DFT results

crystal	symmetry	system	functional	remark	highest saddle-point energy relative to the substitutional solute [eV]
titanium (Ti)	No. 194	migration of the Fe interstitial	r²SCAN	this method missed its lab check	1.30